DFT results

Formula, Symmetry, System, Functional, Result
gallium oxide, "Pbcn, No. 60", (001) face, r²SCAN, specific surface energy 1.45 J/m²
GaZr3N2, "P63/mmc, No. 194", (20-21) face, r²SCAN, specific surface energy 1.73 J/m²
YIr2B2C, "I4/mmm, No. 139", -, r²SCAN, formation energy -0.64 eV per atom
Cd4B6O13, "I-43m, No. 217", -, r2SCAN+rVV10, atomic volume 10.3 Å³ per atom
BaGeS3, "P21/c, No. 14", -, r²SCAN, formation energy -1.30 eV per atom
LaSeI, R-3m, -, AMSET (on r2SCAN's bands), electron drift mobility in the photodiode 2.3 cm²/Vs; photodiode hole mobility μh 3.3 cm²/Vs
Tb5Ni2Sb, "I4/mcm, No. 140", -, r2SCAN+rVV10, formation energy -0.59 eV per atom
CrGeO4, "Cmmm, No. 65", -, HSE06, computed VBM–CBM gap 0.00 eV